Simulation summary

CrGaAl₂ (I4/mmm), neutral antisite Ga on the Cr sublattice (Ga_Cr), relative to the pure elements, supercell of 32 atoms; SevenNet-0 (machine-learned potential); E_f: 0.86 eV
SnGe₅ (P3m1), neutral Ge monovacancy (V_Ge) (site 7 of 10), 48-atom supercell, Sn-rich conditions; DFT (PBEsol); E_f: 2.32 eV
In₇P₆Sb (R3m), neutral P interstitial (Pᵢ), relative to the pure elements, supercell of 42 atoms; DFT (r2SCAN); E_f: 2.48 eV
ordered W₁.₅Mo₁.₅Pt (P4̄m2), neutral Pt monovacancy (V_Pt) (next to 8 Mo and 4 W), relative to the pure elements, supercell of 32 atoms; PET-OMAD-S (machine-learned potential); E_f: 4.10 eV
HfSn₄S₆Se₄ (P3m1), neutral S monovacancy (V_S) (site 4 of 6), relative to the pure elements, supercell of 45 atoms; HSE06+D3(BJ) (remark: doubtful: it includes the strain energy of another functional's geometry); E_f: 1.90 eV
W₂Al₅ (P4/mbm), neutral antisite Al on the W sublattice (Al_W), 42-atom supercell, W-rich conditions; PET-OMat-S (machine-learned potential); E_f: 0.40 eV
LaY3Pd12 (P4/mmm), neutral Pd interstitial, 32-atom cell, from the pure elements; mBEEF (remark: doubtful: it includes the strain energy of another functional's geometry); E_f: 1.14 eV
NbMo₃Se₆Te₂ (P3m1), neutral Se interstitial (Seᵢ), relative to the pure elements, supercell of 36 atoms; DFT-LDA (remark: doubtful: it includes the strain energy of another functional's geometry); E_f: 0.58 eV
InGa2AlSb4 (Amm2), neutral Sb vacancy (next to 1 Al, 2 Ga and 1 In), 32-atom cell, from the pure elements; hybrid DFT (HSE06) (remark: doubtful: it includes the strain energy of another functional's geometry); E_f: 2.93 eV
ordered W₀.₈₇₅Mo₀.₁₂₅N (P2), neutral W monovacancy (V_W) (site 4 of 4), relative to the pure elements, supercell of 32 atoms; DFT (r2SCAN); E_f: -2.78 eV
Zr6MnSi2 (P31m), neutral Mn interstitial, 27-atom cell, from the pure elements; DFT (PBEsol); E_f: 1.68 eV
Pb₄F₇I (Cmcm), neutral antisite I on the Pb sublattice (I_Pb) (8-fold site), relative to the pure elements, supercell of 24 atoms; DFT-LDA (remark: doubtful: it includes the strain energy of another functional's geometry); E_f: 5.63 eV
Ti₃Ru₄Al (Pmmm), neutral Ti monovacancy (V_Ti) (14-fold site), relative to the pure elements, supercell of 32 atoms; DFT (r2SCAN); E_f: 5.14 eV
BaCaZn₂Ge₂ (P3̄m1), neutral Zn monovacancy (V_Zn), relative to the pure elements, supercell of 24 atoms; DFT-LDA (remark: doubtful: it includes the strain energy of another functional's geometry); E_f: 1.28 eV
HfPd₆Zn₅ (Cmmm), neutral antisite Hf on the Zn sublattice (Hf_Zn) (site 1 of 3), relative to the pure elements, supercell of 36 atoms; DFT (r2SCAN); E_f: 0.36 eV
CsRbHgF₆ (P3m1), neutral Li interstitial defect (Liᵢ), relative to the pure elements, supercell of 27 atoms; N12 (remark: doubtful: it includes the strain energy of another functional's geometry); E_f: -5.29 eV